* monoclinic Cd2InBi5(001) surface (Cm): RPBE (remark: relaxed again to a volume 9% larger than its try's) adsorption energy of COOH by RPBE 0.20 eV, adsorption energy of CO less that of COOH by RPBE -0.21 eV
* orthorhombic FeSn3(100) surface (Cmce): RPBE adsorption energy of COOH by RPBE 0.16 eV, adsorption energy of HCOO by RPBE -0.58 eV, adsorption energy of COOH less that of HCOO by RPBE 0.74 eV
* orthorhombic Sr2Cu3Ge5 (Ibam): RPBE (remark: −1.04 eV on another face) adsorption energy of COOH by RPBE -0.78 eV
* spinel magnesium chromite(100) surface: RPBE adsorption energy of COOH by RPBE -0.08 eV, adsorption energy of HCOO by RPBE -1.39 eV, adsorption energy of COOH less that of HCOO by RPBE 1.319 eV
* orthorhombic La2Ag5Al5 (Pmmm): RPBE adsorption energy of COOH by RPBE -1.40 eV, adsorption energy of HCOO by RPBE -2.85 eV, adsorption energy of COOH less that of HCOO by RPBE 1.454 eV
* bcc elemental iron(110) surface (Im-3m), slab: large: RPBE adsorption energy of COOH by RPBE -0.95 eV, adsorption energy of HCOO by RPBE -1.31 eV, adsorption energy of COOH less that of HCOO by RPBE 0.356 eV
* cubic MnGa4(110) surface (Im-3m), slab: large: RPBE adsorption energy of COOH by RPBE -0.97 eV, adsorption energy of HCOO by RPBE -1.89 eV, adsorption energy of COOH less that of HCOO by RPBE 0.914 eV
* rhombohedral ZnPbBiAs (R3m): RPBE (remark: relaxed again to a volume 10% larger than its try's) adsorption energy of COOH by RPBE -0.38 eV
* tetragonal GdMg2Sn(001) surface (P4/mmm): RPBE adsorption energy of COOH by RPBE -1.05 eV, adsorption energy of HCOO by RPBE -2.85 eV, adsorption energy of COOH less that of HCOO by RPBE 1.799 eV
* Fe5Sn (P-3m1), (0001) surface: RPBE adsorption energy of COOH by RPBE -0.45 eV, adsorption energy of HCOO by RPBE -1.21 eV, adsorption energy of COOH less that of HCOO by RPBE 0.758 eV